Calculations on the reaction Ru(C2H5)Cp(CO)2* + H* → RuCp(CO)2* + C2H6* on Ru(10-15) with r2SCAN+rVV10//rev-vdW-DF2 (remark: the same calculation in rev-vdW-DF2 missed its lab check; a much lower path may exist) yield an activation barrier from the separately adsorbed reactants of 2.30 eV. Calculations on the elementary step MoO₂Cl₂* + B* → MoO₂Cl* + BCl* on Mo(110) with optB88-vdW//rev-vdW-DF2 (remark: the same calculation in rev-vdW-DF2 missed its lab check) yield an activation barrier from the separately adsorbed reactants of 0.93 eV.